First-principles data

## rhombohedral NiLuF6 [#148], on the lattice of LuRhF6
GGA-PBEsol results
remark: without LO-TO splitting
highest zone-center phonon: 586 cm⁻¹

## tetragonal PtNb2 [#140]
PET-MAD-S 1.6 (machine-learned potential) results
remark: without LO-TO splitting
highest zone-center phonon: 264 cm⁻¹

## tetragonal In4AuPd [#123]
HSEsol results
remark: without LO-TO splitting
highest zone-center phonon: 171 cm⁻¹

## tetragonal ZnCdMg2Se4 [#111]
SevenNet-0 (machine-learned potential) results
remark: without LO-TO splitting
highest zone-center phonon: 261 cm⁻¹